| Crystal | Space group | Case | Method | Remark | Result |
|---|---|---|---|---|---|
| HfZrCN | R3m, no. 160 | - | GGA-PBEsol | - | density of states within about 0.2 eV of the Fermi level 0.251 states/eV per atom |
| RhSi (rhodium silicide) | P21/c, no. 14 | ε_[001] = -1.2%, uniaxial | optB86b-vdW | doubtful: the average over energy may be far from the value at the Fermi level itself, and can even change the other way | density of states within about 0.2 eV of the Fermi level 0.089 states/eV per atom |
| CdGeP2 (cadmium germanium phosphide) | R3m, no. 160 | - | GGA-PBEsol | - | density of states within about 0.2 eV of the Fermi level 0.260 states/eV per atom |
| Mo | Im-3m | +0.8% biaxial strain in the (001) plane | GGA-PBEsol | - | density of states within about 0.2 eV of the Fermi level 0.622 states/eV per atom; mean Fermi velocity 7.907 10⁵ m/s; energy relative to the unstrained cell 3.446 meV/atom; mean in-plane stress, positive in tension 4.394 GPa |